Calculated properties

compound & case & functional & remark & Hf 4f7/2 XPS binding energy on the vacuum scale with single-line experimental calibration [eV] \\
\hline
amine-functionalized monoclinic HfO2(001) bearing 3.8 bridging NH2 and 3.8 bridging OH groups per square nanometer & surface Hf atom (bonded to 6 O and N; 1.6 Å below the surface's top heavy atom; one of 4 alike) & r²SCAN ΔSCF on r²SCAN+rVV10 geometries & its lab check passed, but had no case like this; the surface is metastable, as it has a lower form; its calibration, in a metal, may not carry over; less sure for a transition metal in a compound & 20.81 \\